ClIPSbSr4 (#10) | hybrid DFT (HSE06) (remark: doubtful: the cell and its end members may not have kept one structure) | mixing energy relative to Sr4PSbI2 and Sr4PSbCl2 in the P2/m structure 29.54 meV atom⁻¹